rev-vdW-DF2//r2SCAN+rVV10 gives the reaction O-H* + Fe(iPr-amd)2 → O-Fe(iPr-amd)* + HiPr-amd (first ligand exchange; iPr-amd = N,N'-diisopropylacetamidinato) on α-cristobalite SiO<sub>2</sub>(101) with 4.9 single Si-OH groups per nm² (1.63 nm² slab cell) (remark: not checked against measurements) an adsorption energy before reaction (negative if bound) of -1.04 eV, an E<sub>rxn</sub> (separated products vs. separated reactants) of -0.34 eV, a reaction energy from separated reactants to separated products, best site found of -0.49 eV, a product-complex energy relative to the separated reactants (products adsorbed, not yet desorbed) of -1.79 eV and a desorption energy of the gaseous product of 1.45 eV.